Calculated properties

CCHCH(O)CH2CC* → CCCH2CH(O)CC* + H* on W(110) | rev-vdW-DF2 (remark: this method missed its lab check) | activation barrier relative to the adsorbed reactant 0.87 eV
Al(CH3CH(CH2)CH3)(acac)* → Al(CH3CH(CH2)CH3)* + acac* on Al/Ir-terminated IrAl(110), acac: acetylacetonate | rev-vdW-DF2 (remark: this method missed its lab check; the saddle has no imaginary mode on a rigid slab; the surface itself rearranges) | activation barrier relative to the adsorbed reactant 1.38 eV